harmonic transition-state theory on optB88-vdW//rev-vdW-DF2 run on bond scission in cyclo[C(CH(CH₃)₂)CH₂CH₂CH(CH₃)CH₂CH₂]* that forms cyclo[C(CH(CH₃)₂)CH₂CH₂CH(CH₃)CH₂CH]* and an adatom of H on Ru(0001) (remark: the same calculation in rev-vdW-DF2 missed its lab check on barriers) finished: log10 of the forward rate constant in s⁻¹ at 200 °C = 7.8, log10 of the forward rate constant in s⁻¹ at 300 °C = 8.7, log10 of the forward rate constant in s⁻¹ at 400 °C = 9.4, lg(k_rev/s⁻¹) at 300 °C, site-normalised, unit coverages = 1.4